| Compound | Symmetry | System | Method | Remark | E_f [eV] |
|---|---|---|---|---|---|
| ordered CdS0.375Se0.375Te0.25 | Pm, #6 | neutral interstitial hydrogen atom, 32 atoms per supercell, pure elements as reference | vdW-DF2 | doubtful: it includes the strain energy of another functional's geometry | 1.90 |
| WV3SeTe7 | R3m, #160 | neutral selenium-on-tellurium antisite defect (site 7 of 7), 36 atoms per supercell, pure elements as reference | HSE06 | doubtful: it includes the strain energy of another functional's geometry | -0.68 |
| PdCu4Sb | F-43m | neutral Cu vacancy, 24-atom cell, from the pure elements | r²SCAN+SOC | - | 0.61 |
| ordered Sn0.5Si1.5GeC | P3m1, #156 | neutral germanium monovacancy (site 2 of 2), 32 atoms per supercell, pure elements as reference | r2SCAN | - | 1.91 |
| Nb4ZnAlC2 | P-6m2, #187 | neutral niobium monovacancy (site 1 of 2), 32 atoms per supercell, pure elements as reference | HSE06 | doubtful: it includes the strain energy of another functional's geometry | 4.20 |
| Ca2RhIn3 | P63/mmc | neutral Rh vacancy, 36-atom cell, from the pure elements | r2SCAN | - | 2.00 |
| ordered Cd0.5Zn0.5O | Cm, #8 | neutral zinc monovacancy (site 3 of 4), 32 atoms per supercell, pure elements as reference | BEEF-vdW | doubtful: it includes the strain energy of another functional's geometry | 5.36 |
| TiCrIr6 | P-6m2, #187 | neutral chromium-on-iridium antisite defect (site 1 of 2), 24 atoms per supercell, pure elements as reference | HSE06 | doubtful: it includes the strain energy of another functional's geometry | -1.00 |
| ordered Cd0.5Zn0.5S0.25Se0.75 | Amm2, #38 | neutral cadmium monovacancy, 32 atoms per supercell, pure elements as reference | LDA | doubtful: it includes the strain energy of another functional's geometry | 3.46 |
| TiMn2 | Fd-3m, #227 | neutral interstitial helium atom, supercell of 24 atoms, under manganese-rich conditions | r2SCAN | doubtful: the cells may be in different spin or electronic states, so their differences needn't come from the stated change | 3.24 |
| AgCuTl2Cl6 | I4/mmm | neutral Cl vacancy (site 2 of 2), 30-atom cell, from the pure elements | r2SCAN | doubtful: the cell's symmetry or starting geometry may have kept it from a lower structure | 1.17 |
| In2Ga5P6As | P1, #1 | neutral phosphorus monovacancy (site 1 of 6), 42 atoms per supercell, pure elements as reference | SCAN+rVV10 | doubtful: it includes the strain energy of another functional's geometry | 2.88 |
| Sn4BiTe5 | R-3m, #166 | neutral tin monovacancy (site 1 of 2), 30 atoms per supercell, pure elements as reference | SevenNet-0 (machine-learned potential) | - | 0.17 |
| Mn5FeCo6 | Cmmm, #65 | neutral cobalt monovacancy (next to 2 Fe and 6 Mn), 36 atoms per supercell, pure elements as reference | r²SCAN+rVV10 | doubtful: it includes the strain energy of another functional's geometry | 2.71 |
| PtPd2Ni5 | Pmm2, #25 | neutral palladium-on-platinum antisite defect, 32 atoms per supercell, pure elements as reference | PBEsol | - | 0.32 |
| Ga6AlP4As3 | Imm2, #44 | neutral arsenic-on-gallium antisite defect (site 2 of 6), 28 atoms per supercell, pure elements as reference | HSE06 | doubtful: it includes the strain energy of another functional's geometry | 2.90 |
| Ca3Pd4Bi2 | C2/m, #12 | neutral palladium monovacancy (10-fold site), 36 atoms per supercell, pure elements as reference | r2SCAN | - | 0.36 |
| Ta4CN | C2/m, #12 | neutral tantalum monovacancy (next to 1 C and 2 N), 36 atoms per supercell, pure elements as reference | SG4 | doubtful: it includes the strain energy of another functional's geometry | 3.83 |
| KZnB3O6 | P-1, #2 | neutral zinc interstitial, 44 atoms per supercell, pure elements as reference | r2SCAN | - | 2.42 |
| MnCu4ZnAl2 | P4/mmm, #123 | neutral aluminum monovacancy (next to 8 Cu and 4 Mn), 32 atoms per supercell, pure elements as reference | PET-OMat-S (machine-learned potential) | - | 2.01 |
| Heusler HfCu2Al | - | neutral aluminum monovacancy, 32 atoms per supercell, pure elements as reference | r2SCAN | - | 3.08 |
| Mg2CuAs2O8 | P-1 | neutral O vacancy (site 4 of 4), 26-atom cell, from the pure elements | SOGGA | doubtful: it includes the strain energy of another functional's geometry | 2.80 |
| CaPdIn5 | P4/mmm | neutral In-on-Ca antisite, 28-atom cell, from the pure elements | r²SCAN+SOC | doubtful: it includes the strain energy of another functional's geometry | 2.54 |
| Nb2Mn3Pt | R-3m | neutral Mn-on-Pt antisite, 24-atom cell, from the pure elements | HSE06 | doubtful: it includes the strain energy of another functional's geometry | -8.32 |
| Nb4GeSe8 | P-1 | neutral Se vacancy (site 1 of 4), 26-atom cell, from the pure elements | r²SCAN+rVV10 | - | 3.30 |
| Fe6B2Si | Immm | neutral Si-on-B antisite (9-fold site), 36-atom cell, from the pure elements | r2SCAN | doubtful: it includes the strain energy of another functional's geometry | 2.33 |
| RbLaTl2I6 | R3, #146 | neutral lanthanum-on-thallium antisite defect (site 1 of 2), 30 atoms per supercell, pure elements as reference | r2SCAN | - | -0.27 |
| PdAu12Ag3 | P4/mmm, #123 | neutral silver monovacancy (site 1 of 2), 32 atoms per supercell, pure elements as reference | HSE06 | doubtful: it includes the strain energy of another functional's geometry | 0.72 |
| Lu2GeSiO7 | Cm, #8 | neutral oxygen monovacancy (site 2 of 5), 33 atoms per supercell, pure elements as reference | PBEsol | - | 5.95 |
| Ba2FeNbO6 | Fm-3m, #225 | neutral niobium monovacancy, 40 atoms per supercell, pure elements as reference | LDA | not the ground state; doubtful: it includes the strain energy of another functional's geometry | 8.97 |
| BaInO3 | Pm-3m, #221 | neutral barium monovacancy, 35 atoms per supercell, pure elements as reference | r2SCAN | - | 10.35 |
| PbCd3S4 | Pm, #6 | neutral cadmium-on-lead antisite defect, 32 atoms per supercell, pure elements as reference | BEEF-vdW | doubtful: it includes the strain energy of another functional's geometry | -0.77 |